First-principles data

RPBE on rescaled r2SCAN geometries run on cubic palladium (Pd) in Fm-3m, #225, N–vacancy complex, N next to 5 Pd (remark: not checked against measurements; run without spin, though r2SCAN would give the crystal moments) finished: binding energy of interstitial N to the vacancy (positive if they attract, without zero-point energy) = 0.33 eV, binding energy of interstitial N to the vacancy (positive if they attract, with zero-point energy from r2SCAN) = 0.35 eV
r²SCAN run on cubic vanadium metal (V) in Im-3m, #229, N–vacancy complex, N next to 5 V (remark: not checked against measurements; run without spin, though r2SCAN would give the crystal moments; a site further from the vacancy may bind it more) finished: binding energy of interstitial N to the vacancy (positive if they attract, without zero-point energy) = -0.15 eV, binding energy of interstitial N to the vacancy (positive if they attract, with zero-point energy) = -0.14 eV